Relaxed structures from a DFT study of the In vacancy at the P core of the 30° Shockley partial in InP (F-43m)

They can include metastable forms and reference structures, such as a clean host or a free molecule. Learned potentials proposed many of the starting structures, and made any amorphous part.

The defect in the dipole's cell (In287P288, charge -1), relaxed in r2SCAN:
575
Lattice="22.3452 -20.4671 0.9988 21.172 20.4671 -0.9253 0 0 16.707" pbc="T T T"
P 13.013 9.804 -0.42
In 27.535 7.203 -0.26
P 27.505 9.759 -0.258
In 15.441 10.637 -0.284
In 29.904 10.605 -0.346
P 15.486 13.201 -0.255
P 17.877 6.379 -0.242
P 25.127 6.364 -0.202
In 20.295 7.223 -0.202
P 20.292 9.784 -0.214
In 22.707 10.637 -0.206
P 22.741 13.198 -0.161
In 17.913 14.048 -0.174
In 25.152 14.058 -0.193
P 18.006 16.606 -0.077
P 25.294 16.614 -0.072
In 20.438 17.472 -0.052
In 15.67 0.407 0.069
In 27.982 -2.98 0.221
P 13.272 -0.387 0.216
P 32.983 -3.731 0.358
In 13.403 -2.916 0.386
In 32.955 -6.311 0.47
P 8.728 -7.325 0.611
In 11.127 -6.505 0.573
P 10.999 -3.965 0.835
In 6.537 -2.943 0.767
In 35.432 -2.924 0.842
P 6.718 -0.414 1.006
P 43.003 -0.437 1.107
In 4.319 0.43 1.05
In 40.604 0.425 1.168
P 4.462 2.993 1.247
P 35.635 -0.393 1.278
In 6.907 3.823 1.325
P 6.936 6.396 1.412
In 35.931 3.878 1.515
P 11.756 2.879 1.645
P 35.969 6.43 1.556
In 9.366 7.23 1.589
In 11.801 10.688 1.648
P 33.525 3.117 1.685
P 14.208 6.336 1.739
In 31.139 7.257 1.699
P 31.124 9.801 1.73
In 14.181 3.746 1.806
P 28.75 6.368 1.822
In 16.629 7.2 1.833
P 16.651 9.77 1.811
In 26.317 10.625 1.839
In 11.259 0.275 1.891
P 19.144 2.968 1.935
P 26.408 2.96 1.946
In 28.812 3.809 1.88
P 21.508 6.371 1.892
In 23.921 7.218 1.885
P 23.907 9.779 1.879
In 19.071 10.625 1.872
P 19.115 13.188 1.915
P 26.338 13.189 1.882
In 21.532 14.048 1.933
P 31.262 -0.453 1.966
In 21.558 3.812 1.955
P 21.628 16.606 2.028
In 24.048 17.477 2
P 24.146 -0.445 2.094
In 19.273 0.417 2.116
In 26.55 0.406 2.058
In 21.962 -16.623 2.249
P 21.899 -3.839 2.249
P 16.871 -0.436 2.171
P 19.55 -17.481 2.296
P 22.016 -14.062 2.333
In 24.435 -13.213 2.337
In 21.981 -6.393 2.329
P 29.226 -3.831 2.343
In 17.049 -2.982 2.282
In 24.315 -2.996 2.256
In 33.513 0.649 2.326
In 17.2 -13.198 2.396
P 24.446 -10.651 2.365
P 17.197 -10.643 2.425
In 19.605 -9.796 2.371
In 26.868 -9.802 2.406
P 19.57 -7.24 2.351
P 26.851 -7.241 2.373
In 14.742 -6.406 2.444
In 29.275 -6.388 2.446
P 14.657 -3.857 2.395
In 31.652 -2.949 2.382
P 31.731 -10.658 2.543
In 12.375 -9.867 2.561
P 12.366 -7.325 2.61
P 34.174 -7.202 2.587
In 7.588 -6.492 2.726
P 9.938 -3.111 2.663
In 36.612 -6.39 2.818
P 7.845 -3.925 2.785
P 36.681 -3.831 2.913
In 8.417 0.382 2.918
In 39.135 -3.004 3.014
P 3.054 -0.433 3.091
P 39.393 -0.454 3.236
In 0.657 0.438 3.152
In 36.997 0.373 3.349
P 8.134 2.962 3.416
P 37.109 2.957 3.569
In 10.559 3.78 3.691
P 10.59 6.359 3.705
In 34.773 7.249 3.667
In 32.376 3.969 3.801
P 32.341 6.497 3.793
In 13.005 7.228 3.807
P 13.016 9.804 3.754
In 29.913 10.589 3.84
P 15.451 2.933 3.928
P 17.86 6.352 3.932
In 27.537 7.207 3.912
P 27.506 9.761 3.919
In 15.44 10.645 3.887
P 15.475 13.209 3.918
P 22.786 2.961 4.047
P 30.027 2.958 3.956
In 17.88 3.785 4
In 25.191 3.806 4.026
P 25.131 6.363 3.97
In 20.28 7.208 3.973
P 20.285 9.772 3.961
In 22.7 10.631 3.969
P 22.74 13.195 4.01
In 17.902 14.048 4.002
In 25.152 14.058 3.98
P 25.297 16.621 4.037
P 12.955 -0.451 4.144
In 30.112 0.38 4.094
P 17.982 16.606 4.107
In 20.41 17.47 4.119
P 27.717 -0.453 4.183
P 20.536 -0.444 4.181
In 15.434 0.368 4.154
In 22.933 0.408 4.171
P 23.163 -17.47 4.334
In 25.593 -16.622 4.336
In 20.677 -2.994 4.33
In 18.331 -16.631 4.393
P 25.644 -14.058 4.428
In 20.802 -13.212 4.426
In 23.226 -9.801 4.449
P 23.198 -7.242 4.426
In 18.361 -6.395 4.442
P 18.274 -3.845 4.364
P 25.546 -3.844 4.365
In 27.969 -2.994 4.406
In 13.37 -2.941 4.408
P 18.392 -14.067 4.472
In 28.07 -13.203 4.489
P 20.81 -10.65 4.459
P 28.093 -10.636 4.507
In 15.994 -9.807 4.525
P 15.961 -7.256 4.515
In 25.618 -6.4 4.45
P 10.947 -3.902 4.522
P 32.997 -3.719 4.533
P 13.598 -10.676 4.628
In 30.521 -9.781 4.614
P 30.534 -7.207 4.555
In 32.959 -6.303 4.647
In 11.1 -6.483 4.661
P 8.719 -7.334 4.822
In 6.55 -2.94 4.893
P 6.834 -0.394 4.943
In 35.472 -2.966 5.013
In 4.376 0.43 5.125
In 33.596 0.642 5.125
P 42.926 -0.436 5.278
In 40.529 0.429 5.366
P 4.472 2.989 5.419
P 35.85 -0.468 5.482
In 6.906 3.845 5.474
P 6.936 6.408 5.587
In 35.956 3.884 5.677
P 35.978 6.433 5.745
In 9.369 7.228 5.767
In 11.801 10.685 5.822
P 11.812 2.881 5.872
P 33.566 3.093 5.858
P 14.221 6.36 5.921
In 31.135 7.267 5.904
P 31.126 9.807 5.922
In 14.231 3.787 5.998
In 28.8 3.815 6.023
P 28.746 6.374 5.996
In 16.645 7.212 6.008
P 16.652 9.778 5.983
In 19.074 10.627 6.046
In 26.301 10.602 6.017
P 19.148 2.964 6.097
P 26.4 2.962 6.119
In 21.562 3.806 6.124
P 21.505 6.363 6.064
In 23.918 7.206 6.058
P 23.893 9.763 6.055
P 19.114 13.188 6.084
P 26.297 13.156 6.064
In 21.53 14.05 6.101
In 24.052 17.486 6.137
P 16.868 -0.436 6.198
P 31.461 -0.382 6.171
In 19.277 0.409 6.224
P 21.63 16.609 6.181
P 24.122 -0.449 6.281
In 26.515 0.408 6.257
In 21.944 -16.617 6.425
P 21.894 -3.84 6.433
In 17.015 -2.981 6.415
In 24.31 -2.998 6.437
In 12.081 0.356 6.43
P 19.53 -17.478 6.473
P 22.007 -14.056 6.51
In 24.425 -13.201 6.511
P 24.445 -10.64 6.542
P 19.566 -7.238 6.536
In 21.978 -6.394 6.51
P 14.611 -3.86 6.473
P 29.251 -3.807 6.519
In 17.207 -13.194 6.574
P 17.197 -10.639 6.611
In 19.605 -9.793 6.552
In 26.868 -9.79 6.586
P 26.859 -7.227 6.552
In 14.737 -6.41 6.593
In 29.286 -6.369 6.623
In 31.681 -2.905 6.56
P 31.732 -10.662 6.721
In 12.37 -9.851 6.711
P 12.351 -7.304 6.714
P 34.171 -7.205 6.764
In 7.523 -6.478 6.916
In 9.901 -3.108 6.864
In 36.609 -6.396 7.007
P 7.524 -3.934 6.999
P 36.669 -3.839 7.119
In 39.114 -2.991 7.201
P 3.051 -0.419 7.175
In 7.681 0.436 7.218
In 0.649 0.434 7.272
P 39.335 -0.438 7.455
In 36.939 0.453 7.602
P 8.093 2.961 7.585
P 9.932 -0.64 7.712
P 37.108 3.009 7.763
In 34.759 7.269 7.846
In 10.565 3.74 7.901
P 10.573 6.328 7.881
P 13.009 9.799 7.931
In 32.363 3.883 7.952
P 32.352 6.437 7.964
In 12.992 7.221 7.987
In 29.903 10.624 8.015
P 15.534 2.978 8.109
P 29.99 2.992 8.123
P 17.885 6.388 8.109
P 25.129 6.363 8.148
In 20.302 7.223 8.15
In 27.537 7.203 8.093
P 20.284 9.78 8.139
P 27.508 9.759 8.096
In 15.439 10.635 8.065
In 22.696 10.625 8.147
P 15.482 13.199 8.095
In 30.163 0.445 8.203
P 22.785 2.961 8.225
In 17.943 3.833 8.175
In 25.194 3.807 8.205
P 22.708 13.182 8.19
In 17.908 14.046 8.175
In 25.113 14.034 8.16
P 25.153 16.589 8.241
P 20.488 -0.434 8.35
P 27.763 -0.434 8.333
In 15.829 0.439 8.341
P 18 16.605 8.27
In 20.43 17.472 8.289
P 13.492 -0.476 8.407
In 22.898 0.406 8.35
P 23.154 -17.474 8.5
In 25.578 -16.613 8.496
P 18.235 -3.828 8.523
P 25.552 -3.832 8.543
In 20.65 -2.985 8.499
In 18.34 -16.618 8.58
P 25.638 -14.052 8.596
In 20.803 -13.203 8.607
P 20.811 -10.642 8.639
In 23.226 -9.794 8.629
P 23.2 -7.235 8.606
In 18.34 -6.383 8.617
In 25.62 -6.389 8.627
In 13.532 -3.022 8.625
In 27.977 -2.978 8.577
P 18.394 -14.055 8.656
In 28.064 -13.204 8.665
P 28.091 -10.638 8.684
In 15.976 -9.794 8.703
P 15.934 -7.237 8.692
P 30.531 -7.21 8.732
P 32.987 -3.73 8.714
P 13.57 -10.641 8.811
In 30.519 -9.784 8.789
In 11.169 -6.573 8.848
In 32.956 -6.311 8.825
P 11.215 -4.057 8.806
P 8.736 -7.302 8.982
In 6.367 -3 9.101
In 35.437 -2.926 9.197
P 6.411 -0.442 9.231
P 42.99 -0.436 9.45
In 4.08 0.469 9.352
In 40.592 0.423 9.518
P 35.643 -0.395 9.636
P 4.419 3.006 9.599
In 6.874 3.836 9.66
P 6.924 6.398 9.766
In 35.932 3.887 9.876
P 35.967 6.442 9.924
In 9.363 7.218 9.943
P 9.985 -0.651 9.959
P 11.886 2.937 10.038
P 33.528 3.117 10.041
In 11.8 10.684 10.001
P 14.24 6.391 10.096
In 31.139 7.272 10.054
P 31.126 9.818 10.087
In 14.296 3.831 10.17
In 28.811 3.814 10.235
P 21.516 6.375 10.245
P 28.753 6.375 10.177
In 16.663 7.232 10.189
In 23.927 7.218 10.239
P 16.657 9.792 10.166
P 23.903 9.775 10.232
In 19.077 10.635 10.227
In 26.31 10.62 10.191
P 26.312 13.175 10.23
P 31.265 -0.45 10.321
P 19.166 2.977 10.285
P 26.407 2.964 10.3
In 21.577 3.819 10.306
P 19.106 13.194 10.269
In 21.521 14.047 10.289
P 24.132 -0.44 10.448
In 12.249 0.424 10.418
In 26.541 0.409 10.413
P 21.595 16.604 10.384
In 24.005 17.474 10.362
P 16.934 -0.425 10.493
In 19.327 0.426 10.457
P 19.541 -17.483 10.649
In 21.948 -16.618 10.6
P 21.878 -3.83 10.604
In 17.071 -2.977 10.637
In 24.3 -2.991 10.61
P 22.009 -14.059 10.686
In 24.426 -13.206 10.689
P 24.442 -10.645 10.718
In 19.598 -9.785 10.729
P 19.555 -7.227 10.71
P 26.849 -7.234 10.728
In 21.971 -6.386 10.685
P 14.679 -3.847 10.749
P 29.225 -3.827 10.697
In 31.653 -2.947 10.736
In 33.52 0.649 10.68
In 17.199 -13.187 10.755
P 17.188 -10.629 10.788
In 26.863 -9.794 10.762
In 14.738 -6.399 10.798
In 29.274 -6.383 10.799
In 9.985 -3.107 10.838
P 31.73 -10.669 10.896
In 12.367 -9.819 10.927
P 34.175 -7.205 10.941
P 12.345 -7.269 10.977
In 7.537 -6.439 11.075
P 7.58 -3.891 11.132
In 36.614 -6.392 11.173
In 7.845 0.427 11.162
P 36.69 -3.833 11.269
In 39.146 -3.006 11.373
P 2.993 -0.436 11.462
In 0.609 0.435 11.518
P 39.406 -0.456 11.601
In 37.007 0.37 11.708
P 8.148 2.935 11.726
P 37.112 2.956 11.923
In 34.766 7.285 12.028
In 10.606 3.744 12.079
P 10.583 6.332 12.052
P 32.343 6.504 12.145
P 13.012 9.803 12.11
In 32.379 3.975 12.154
In 13 7.226 12.168
In 15.439 10.647 12.245
In 29.92 10.649 12.184
P 15.52 2.983 12.298
P 30.028 2.964 12.31
P 17.884 6.383 12.289
P 25.14 6.373 12.326
In 20.302 7.225 12.329
In 27.546 7.226 12.267
P 20.291 9.784 12.315
P 27.52 9.783 12.271
In 22.705 10.635 12.324
P 15.475 13.211 12.276
In 25.141 14.054 12.333
In 30.111 0.384 12.446
P 22.79 2.967 12.406
In 17.939 3.824 12.36
In 25.195 3.814 12.383
P 22.732 13.195 12.366
In 17.904 14.05 12.364
P 25.229 16.613 12.418
P 27.714 -0.448 12.536
In 22.929 0.413 12.535
P 17.992 16.608 12.473
In 20.425 17.47 12.5
P 13.267 -0.437 12.611
P 20.527 -0.433 12.56
In 15.673 0.436 12.55
P 23.142 -17.472 12.686
In 18.332 -16.631 12.75
In 25.563 -16.608 12.691
P 18.253 -3.827 12.748
P 25.54 -3.839 12.715
In 20.665 -2.985 12.696
P 18.393 -14.066 12.826
P 25.633 -14.049 12.781
In 20.803 -13.21 12.783
In 28.059 -13.2 12.845
P 20.808 -10.647 12.811
In 23.224 -9.798 12.805
P 23.194 -7.238 12.778
In 18.347 -6.381 12.805
In 25.614 -6.395 12.804
In 13.453 -2.985 12.828
In 27.965 -2.99 12.758
P 28.091 -10.634 12.858
In 15.984 -9.781 12.889
P 15.94 -7.226 12.891
P 30.534 -7.205 12.905
P 33.001 -3.72 12.885
P 13.581 -10.631 13.001
In 30.519 -9.779 12.962
In 11.111 -6.346 13.043
In 32.96 -6.304 13
P 11.046 -3.772 13.094
P 8.737 -7.268 13.15
In 6.468 -2.978 13.262
In 35.476 -2.968 13.367
P 6.75 -0.428 13.353
In 4.325 0.429 13.496
In 33.599 0.642 13.479
P 42.946 -0.437 13.677
In 40.544 0.424 13.738
P 35.853 -0.469 13.836
P 4.456 2.987 13.756
In 6.896 3.82 13.815
P 6.935 6.39 13.923
In 35.958 3.886 14.026
P 35.98 6.436 14.089
In 9.362 7.234 14.107
P 11.847 2.927 14.233
P 33.569 3.094 14.209
In 11.8 10.686 14.178
P 14.233 6.383 14.277
P 28.75 6.384 14.35
In 31.138 7.283 14.25
P 16.661 9.791 14.34
P 31.126 9.827 14.262
In 14.258 3.815 14.358
In 28.802 3.823 14.377
P 21.513 6.371 14.423
In 16.655 7.228 14.365
In 23.925 7.216 14.414
P 23.904 9.774 14.409
In 19.082 10.637 14.403
In 26.312 10.62 14.367
P 19.125 13.198 14.444
P 26.318 13.176 14.411
P 31.463 -0.382 14.521
P 19.156 2.971 14.469
P 26.402 2.967 14.475
In 21.569 3.813 14.487
In 21.543 14.058 14.465
P 24.12 -0.445 14.643
In 19.282 0.417 14.627
In 26.514 0.412 14.612
P 21.661 16.616 14.565
In 24.094 17.486 14.553
P 16.872 -0.425 14.664
In 12.093 0.398 14.728
P 19.533 -17.481 14.829
In 21.946 -16.621 14.787
P 21.895 -3.837 14.79
In 17.007 -2.975 14.828
In 24.31 -2.994 14.792
P 22.009 -14.06 14.866
In 17.209 -13.191 14.926
In 24.426 -13.203 14.874
P 24.446 -10.641 14.895
In 19.606 -9.791 14.906
In 26.869 -9.791 14.94
P 19.565 -7.235 14.889
P 26.86 -7.228 14.902
In 21.977 -6.392 14.865
P 29.251 -3.807 14.868
In 31.681 -2.905 14.91
P 17.197 -10.636 14.962
In 14.722 -6.371 14.982
In 29.286 -6.369 14.974
P 14.589 -3.818 14.966
P 31.729 -10.658 15.066
In 12.354 -9.778 15.086
P 12.315 -7.213 15.12
P 34.172 -7.205 15.118
In 7.544 -6.44 15.255
P 7.581 -3.896 15.343
In 9.931 -2.95 15.346
In 36.61 -6.396 15.364
P 36.671 -3.838 15.476
In 39.117 -2.992 15.561
P 3.132 -0.422 15.611
In 7.827 0.428 15.56
In 0.713 0.426 15.666
P 39.337 -0.439 15.818
P 10.096 -0.518 15.948
P 8.094 2.979 15.919
In 36.941 0.451 15.956
P 37.111 3.007 16.111
In 10.546 3.785 16.249
P 10.567 6.365 16.218
In 34.759 7.265 16.187
In 32.363 3.885 16.301
P 32.35 6.439 16.31
In 12.991 7.226 16.345
P 15.502 2.959 16.474
P 29.991 2.992 16.474
In 17.912 3.818 16.537
In 30.165 0.445 16.553
P 22.784 2.962 16.587
In 25.193 3.808 16.563
P 20.49 -0.436 16.737
P 27.767 -0.436 16.684
In 22.898 0.407 16.717
P 23.172 -17.477 16.856
In 18.344 -16.622 16.934
In 25.599 -16.627 16.863
P 18.254 -3.835 16.901
P 25.558 -3.835 16.892
In 20.662 -2.987 16.864
P 18.397 -14.06 17.005
P 25.647 -14.063 16.952
In 20.807 -13.207 16.961
In 28.076 -13.219 17.017
P 20.816 -10.647 16.989
P 28.094 -10.648 17.033
In 23.231 -9.798 16.983
P 15.94 -7.242 17.05
P 23.205 -7.239 16.955
In 18.346 -6.389 16.976
In 25.625 -6.392 16.979
P 13.574 -10.646 17.146
In 15.98 -9.797 17.056
In 30.519 -9.785 17.14
P 30.53 -7.211 17.083
